Simulation summary

Calculations on PF<sub>3</sub> on MnP-type RhSi(011), Si-terminated, in the b < a < c axis setting with rev-vdW-DF2 yield a change in zero-point energy upon adsorption of 0.05 eV, a q<sub>ads</sub> (Bader) of -0.03 e, a work function change upon adsorption at one adsorbate per 1.58 nm² of 0.15 eV and a wavenumber of the stiffest harmonic adsorbate mode of 809 1/cm.

With rev-vdW-DF2, we obtain for cyclo[CH(CH(CH3)2)CH2CH2CH(CH3)CH2CH2] adsorbed on Ru(10-15) a change in zero-point energy upon adsorption of -0.12 eV, a q<sub>ads</sub> (Bader) of -0.02 e, a work function change upon adsorption at one adsorbate per 1.69 nm² of -0.72 eV and a wavenumber of the stiffest harmonic adsorbate mode of 3023 1/cm.

With rev-vdW-DF2, we obtain for HCN adspecies on the Si termination of C54 TiSi<sub>2</sub>(111) a change in zero-point energy upon adsorption of 0.08 eV, a q<sub>ads</sub> (Bader) of -2.15 e, a work function change upon adsorption at one adsorbate per 1.36 nm² of -0.11 eV and a wavenumber of the stiffest harmonic adsorbate mode of 3005 1/cm.

Calculations on MoCl3 adsorbed on Mo(110) with rev-vdW-DF2 (remark: some starts fell apart, so it may be short-lived) yield a change in zero-point energy upon adsorption of 0.03 eV, a q<sub>ads</sub> (Bader) of -0.98 e, a work function change upon adsorption at one adsorbate per 1.12 nm² of 0.47 eV and a wavenumber of the stiffest harmonic adsorbate mode of 346 1/cm.